Calculated properties

formula & symmetry & system & method & remark & result \\
\hline
hydroxylated monoclinic HfO2(001), with 7.6 bridging OH per nm² & - & C atom (bonded to H and 2 C; one of 3 alike) of intact adsorbed HfCp(NMe2)3, coverage 0.95 per nm² & HSE06 ΔSCF on r2SCAN+rVV10 geometries & its lab check passed, but had no case like this; partly dissociated, with a bond stretched by over 18%; at best metastable, as a reacted form is lower & E_B(C 1s) (adsorbate-free surface E_vac = 0, calibrated to one experimental line) 288.50 eV \\
reaction 1/2 [Cu(Me-amd)]2(g) + 1/2 AlI3(g) → Cu(s) + 1/2 AlI(g) + CH3CHNCH3(g) + HCN(g) + HI(g) & - & Me-amd: N,N'-dimethylacetamidinate & optB88-vdW//rev-vdW-DF2 & this method missed its lab check, putting depositions too far uphill & electronic energy of reaction 3.03 eV; Gibbs reaction energy at 200 °C, all gases at 1 bar each 0.86 eV; Gibbs reaction energy at 300 °C, all gases at 1 bar each 0.46 eV; Gibbs reaction energy at 400 °C, all gases at 1 bar each 0.07 eV \\
InGaZnO4 with an amorphous structure & - & Ga atom (bonded to 4 O; 3.45 Å from the defect) at interstitial H (charge -1; as a hydroxyl; nearest metals Ga at 2.6 Å, Ga at 2.7 Å, In at 2.9 Å, Ga at 3.0 Å and Ga at 3.4 Å) & r2SCAN & such values missed their lab check; a learned potential made the glass; metals trap two of the electrons, and in HSE06 such forms are almost never as stable as charge +1; includes a lasting rearrangement of the glass & gallium-71 quadrupolar coupling C_Q 29.4 MHz; EFG asymmetry parameter η 0.73 \\
Ti(C6H6)2* → Ti(C6H6)* + C6H6* on silicon-terminated C54-TiSi2(111) with 8.8 preadsorbed Cl/nm² & - & 1.82 nm² surface supercell & rev-vdW-DF2 & this method missed its lab check on clean surfaces' barriers; the layer has a lower arrangement that the search missed; the barrier may be far too high, as the path may not begin at the reactant's lowest pose; the surface itself rearranges; the layer rearranges into a higher form than its reference, and a lower one may exist; may include a further rebuilding of the surface; DFT didn't follow the whole path; it binds differently on the clean surface; the clean surface's value is doubtful & E_TS(covered) − E_TS(clean), both relative to the gas phase -0.63 eV \\
quartz-type GeO2 & - & aluminum incorporated on the germanium sublattice neighboring phosphorus incorporated on the germanium sublattice, charge 0, atom: O with 1 P at 1.50 Å and 1 Al at 1.81 Å, 1.5 Å from the defect & r2SCAN ΔSCF & such values missed their lab check & O 1s binding energy shift with respect to the pristine bulk 0.73 eV; O 1s BE shift due to initial-state effects, relative to the perfect lattice -0.04 eV; final-state contribution to the O 1s core-level shift relative to the perfect crystal 0.77 eV \\
α-cristobalite SiO2(101) surface with 4.9 single silanol groups per nm² & - & band of the rock of CH3 bonded to N (mixed with the antisymmetric N-C stretch of CH3 bonded to N; the 3rd highest in wavenumber of 3 such; 6 modes per cell) at the reacting site after the step La-O-H* + Hf(NMe2)4 → La-O-Hf(NMe2)3* + HNMe2 (earlier: LaCp3 binds at O-H and loses Cp as CpH, then H2O replaces the grafted group's Cp with OH, releasing CpH (twice)), 1.6 nm² supercell & PBEsol & not checked against measurements; another conformer than in r2SCAN+rVV10; other bonds also changed, which the equation doesn't show; the product may have lower forms; rough, from few k-points & infrared band strength per cell, summed over the two in-plane axes 130 km/mol \\
gaseous SO2F2 & - & name: sulfuryl fluoride & G0W0@ωB97X-D3(BJ)//ωB97X-D3(BJ) & - & negative of the energy of occupied level 1 relative to vacuum, counted from the highest, degenerate levels grouped 13.6 eV; negative of the energy of occupied level 2 relative to vacuum, counted from the highest, degenerate levels grouped 14.1 eV; negative of the energy of occupied level 3 relative to vacuum, counted from the highest, degenerate levels grouped 15.3 eV; negative of the energy of occupied level 4 relative to vacuum, counted from the highest, degenerate levels grouped 15.6 eV; negative of the energy of occupied level 5 relative to vacuum, counted from the highest, degenerate levels grouped 16.9 eV; negative of the energy of occupied level 6 relative to vacuum, counted from the highest, degenerate levels grouped 17.7 eV \\
4H-SiC & P6_3mc & sulfur incorporated on the carbon sublattice neighboring vanadium incorporated on the silicon sublattice, 4H phase, +3 charge state, C_3v configuration & PBEsol at r2SCAN's lattice & - & mean S–Si distance (defect S to 3 Si neighbours) 2.202 angstrom \\
wurtzite AlN & - & potassium incorporated on the aluminum sublattice, charge -1, spin 1/2, about Cs symmetry, nucleus: Al with 4 N at 1.88 to 1.90 Å, 3.2 Å from the atom with the most spin, mean of 2 alike & PBEsol on HSE06 geometries & - & ²⁷Al quadrupolar coupling constant 2.15 MHz; integrated spin magnetization in the atom's Voronoi volume 0.000 electrons \\
first transition state in the aqueous cleavage of the Si-C bond of SiH-CH2 at a corner of the cage Si4(CH2)6, whose other corners bear H (a cluster model of SiC) by F⁻ & - & 3 further explicit waters, etchant at 1 mol/L, associative path; at this point: Si-F forms & B3LYP-D4/C-PCM & - & interatomic distance r(Si-C) for the bond to the departing group 1.953 angstrom; absolute value of the imaginary frequency 141 cm^-1; forming Si–F bond distance 2.218 angstrom; attack angle relative to the bond to the leaving group 171 degrees \\
Ga2O3 with an amorphous structure & - & Ga atom (bonded to 4 O at 1.82 to 1.90 Å) (the lower in coupling of 2 such), quenched structure 8, no defects & r2SCAN & such values missed their lab check; a learned potential made the glass; the sign means little, as η is near 1 & gallium-71 quadrupolar coupling C_Q -16.4 MHz; EFG asymmetry parameter η 0.93 \\
anation of aqueous [Ru(H2O)6]²⁺ by I⁻ yielding [RuI(H2O)5]⁺ + H2O & - & - & DLPNO-CCSD(T)/CBS//B3LYP-D4 plus ωB97M-V/SMD solvation with no outer waters & the same calculation in ωB97M-V/SMD missed its lab check; the method's mean absolute error on like measurements is 9.5 log units & log K for binding at 25 °C 7.9 \\
RuAl & Pm-3m & in tension along [210], other stresses relaxed & RPBE & - & tensile Cauchy stress σ at a strain of 1% 2.38 GPa; tensile Cauchy stress σ at a strain of 2.5% 5.73 GPa; tensile Cauchy stress σ at a strain of 5% 10.8 GPa; tensile Cauchy stress σ at a strain of 7.5% 15.1 GPa; tensile Cauchy stress σ at a strain of 10% 18.8 GPa; tensile Cauchy stress σ at a strain of 12.5% 21.8 GPa \\
alpha-Al2O3 & R-3c & fluorine incorporated on the oxygen sublattice neighboring lanthanum incorporated on the aluminum sublattice, charge 0, spin 1/2, about C1 symmetry, nucleus: Al with 5 O at 1.78 to 2.07 Å, 2.79 Å from the atom with the most spin & r2SCAN on HSE06 geometries & this charge is never the stable one; the isotropic part lacks core polarization & ²⁷Al Fermi contact coupling A_iso 58.2 MHz; ²⁷Al anisotropic hyperfine constant b (A∥ = a + 2b) 4.70 MHz \\
second transition state in the aqueous cleavage of the Hf-O bond of HfF3-OSi(OH)3 (a cluster model of a silicate of Hf) by HF with H3O⁺ & - & 3 further explicit waters, etchant at 1 mol/L, its parts already together, a path on which the metal first binds the new group; at this point: Hf-O breaks & ωB97M-V/SMD//B3LYP-D4 & - & Wiberg bond order between the central Hf and the leaving O 0.13; intrinsic atomic orbital partial charge on the central hafnium atom 1.90 e; IAO-derived partial atomic charge on the O being displaced -0.87 e \\
amorphous 3:2:1 indium-gallium-zinc oxide & - & O atom (bonded to 1 In and 2 Ga; 2.49 Å from the defect) at an O vacancy holding two H (charge 0; as two H on metals; the missing O was bonded to 1 In, 1 Ga and 1 Zn; nearest metals Ga at 1.8 Å, Zn at 1.9 Å, In at 2.2 Å, Ga at 3.2 Å and Ga at 3.5 Å) & HSE06 on r2SCAN geometries & such values missed their lab check; a learned potential made the glass & ¹⁷O quadrupolar coupling constant C_Q 6.07 MHz \\
otherwise adsorbate-free InN(10-10) surface & - & reaction C2H5* + H* → C2H6(g) (recombinative desorption) at two top atoms that face each other across a trough (In-C2H5 and N-H), surface cell area 1.61 nm² & transition-state theory on rev-vdW-DF2//r2SCAN+rVV10 & r2SCAN+rVV10 missed its lab check on barriers & log₁₀ of the first-order rate constant for crossing the barrier from the start of the path, in s⁻¹, at 400 °C 2.2; log₁₀ of the first-order rate constant for crossing the barrier from the start of the path, in s⁻¹, at 550 °C 4.2; log₁₀ of the first-order rate constant for crossing the barrier from the start of the path, in s⁻¹, at 700 °C 5.5 \\
an O vacancy with added NH near the interface of amorphous Al2O3 on amorphous InGaZnO4 & - & 6.4 Å into the amorphous InGaZnO4 from interface 1 & HISS & one site in one model; a metastable level in HSE06; the glass itself may hold the carrier; the passivant doesn't stay bonded at the defect; includes a wider rearrangement of the stack; an unsure charge correction; its depth differs with its charge; the same calculation in HSE06 missed its lab check & thermodynamic charge-state transition energy (+3/+2) measured from the valence band top of amorphous InGaZnO4 2.75 eV; thermodynamic charge-state transition energy (+2/+1) measured from the valence band top of amorphous InGaZnO4 3.35 eV \\
initially clean Mo(100) with 1.3 N atoms added per nm² & - & recoil ejection of MoN from the surface, recoil of 8.047 eV along the outward normal given to the entire MoN group with the ligands it shares with neighbours, 9 Mo–Mo and 4 N–Mo surface bonds, Mo 0.60 Å beneath the top atom, cell area 0.79 nm², 0 K, one trajectory & r2SCAN molecular dynamics & - & off-normal flight angle at the point of Mo escape 41 degrees; kinetic energy of the outgoing molybdenum atom transverse to the surface normal as it comes free 0.30 eV; slab kinetic energy as the Mo atom clears the surface 0.91 eV; maximum atomic displacement in the slab as the Mo atom clears the surface 0.24 angstrom \\
amorphous 1:2:1 indium-gallium-zinc oxide & - & Ga atom (with a share of the trapped electrons; neighbours O at 1.87, 1.90 and 1.98 Å; nearest metal In at 2.66 Å; 1.6 Å from the defect) at an O vacancy (charge 0; the missing O was bonded to 1 In and 2 Ga; nearest metals Ga at 1.6 Å, In at 1.9 Å, Ga at 2.4 Å, Zn at 2.8 Å and In at 3.6 Å) & r2SCAN & a learned potential made the glass & change in atomic-sphere s occupancy Δn_s (same atom, with the defect minus without) 0.10 \\
HfZrO4 & Pc & La on Zr's site next to W on Hf's site, an ordered alloy, in its lowest form at each charge & DD-r2SCAN & not checked against measurements & relaxation volume for q = -1, E_F at the VBM 11.7 Å³; relaxation volume for q = -1, E_F at the CBM 9.5 Å³ \\
In(H3SiO4)2(H2O)5⁺ (aq) & - & pentagonal bipyramidal, singlet, ligand bound by 2 O, protonated at O ×6; ligand, in any protonation state: silicate & ωB97M-V/SMD//B3LYP-D4 with no outer waters & - & HOMO eigenvalue -11.149 eV; E(LUMO) (may correspond to a diffuse state) 0.118 eV; implicit solvation energy -369.6 kJ mol⁻¹; total dipole moment (COM origin) 8.41 D \\
ZrO2 with the monoclinic P21/c structure, La acceptors on 6.25% of the cation sublattice, O-site vacancies (1.56%) providing charge compensation & - & Zr30La2O63 SQS supercell, one configuration, matched to the polar phase's (001) plane at 0% biaxial strain, own lowest-energy orientation & r2SCAN+rVV10 & not checked against measurements & relative energy (polar Pca2_1 film = 0) -6.7 meV per formula unit \\
diamond(111), with one H on each top C atom, after adsorbing 1.1 HCl per nm² & - & surface unit cell of 0.88 nm² & r2SCAN+rVV10 & a rebuilt layer, which a real surface needn't reach & ⟨q_Bader⟩, added H, CN_C = 1 0.01 e; d_H-C (avg.), added H bound to 1 C 1.045 angstrom \\
Al2O3-covered, arsenic-terminated In0.5Ga0.5As(001) & - & Al atom (bonded to 3 O at 1.82 to 1.90 Å and 2 Al at 2.66 to 2.83 Å; 1.2 Å from the defect's centre; 3.7 Å into the amorphous Al2O3 from the interface) at an O vacancy (charge 0; 2.8 Å into the amorphous Al2O3 from the interface) in a stack & PBEsol ΔSCF on HSE06 geometries & atoms' shifts narrowly missed their lab check; one small model of the interface; the alloy is an ordered stand-in; a final state kept from drawing electrons into an empty level; the frozen core made Al's shifts 12% off in test molecules & core-hole relaxation contribution to the Al 2p chemical shift vs. the defect-free a-Al2O3 interior average -0.76 eV \\
H interstitial near the interface of fully strained In0.5Ga0.5As on InP(001) & - & d = 3.4 Å from interface 1 into InP, 1 P bond(s) for q = +1, 1 In bond(s) for q = -1 & r2SCAN & one site in one model; shallow levels aren't counted; its depth differs with its charge & charge state stable throughout the band gap of In0.5Ga0.5As 1 e \\
Cl solute atom in the [001]-tilt Σ5 (310) symmetric grain boundary of bcc W & - & Γ = 1/0.79 atoms/nm² & r2SCAN & only its sign was checked against measurements & ΔW_sep per solute atom (Rice-Wang), as-cleaved solute site, negative for embrittlement -5.18 eV; segregation-induced change in ideal work of fracture per unit area, solute staying at its as-cleaved site -1.05 J/m^2 \\
amorphous SiO2 with one added Ta atom & - & E_F = (E_VBM + E_CBM)/2 & DD-PBE0 on r2SCAN geometries & not checked against measurements; a learned potential made the glass & minimum-energy charge state q 1 e \\
a free-standing (210) film of 4 cation layers cut from brookite (Pbca) TiO2 & - & indexed on a 9.2 × 5.4 × 5.1 Å cell, with 4 H2O taken up on each face per 73 Å² cell & one-shot HSE06 on r2SCAN+rVV10 orbitals and geometries & this method missed its lab check; sensitive to the arrangement of H; the k-mesh can miss a band edge & ionisation energy I from bulk E_v at the face with higher E_vac 8.07 eV; bulk-referenced ionization potential on the side with the lower vacuum level 7.69 eV \\
germanium (100)-(2×1) whose dimers each hold one OH and one hydrogen, all OH on the same side of the row, after 2.3 OH per nm² are replaced by chlorine & - & surface unit cell of 1.28 nm² & HSE06//r2SCAN+rVV10 & r2SCAN+rVV10 missed its lab check on level shifts & shift of the vacuum level from the unmodified surface, relative to the potential deep in the slab 0.68 eV \\
gas-phase reaction La(OAc)3 → La(OAc)2 + OAc & - & - & a collision-limit estimate on ωB97M-V//PBE0-D3(BJ) & not checked against measurements & log10 of the upper-bound first-order rate constant (s⁻¹) in the high-pressure limit at 200 °C -46.1; log10 of the upper-bound first-order rate constant (s⁻¹) in the high-pressure limit at 300 °C -34.6; log10 of the upper-bound first-order rate constant (s⁻¹) in the high-pressure limit at 400 °C -26.5 \\
amorphous In-Ga-O with In:Ga = 1:5 & - & O atom (neighbours Ga at 1.85 Å (which has 4 O), Ga at 1.85 Å (4 O), Ga at 1.97 Å (5 O); 2.5 Å from the defect) at an O vacancy (charge 0; the missing O was bonded to 3 Ga; nearest metals Ga at 1.5 Å, Ga at 2.0 Å, Ga at 2.1 Å, In at 3.5 Å and Ga at 3.7 Å) & r2SCAN with half a core hole & such values missed their lab check; a learned potential made the glass & ΔE_onset (O K-edge XAS, relative to the same atom without the defect) -0.23 eV; O K-edge XAS centroid shift vs. the same atom in the defect-free structure -0.21 eV \\